First-principles data

formula  space group  method  formation energy [eV per atom]
monoclinic WMo2ReS8  Cm  PBE+D3(BJ)  -0.84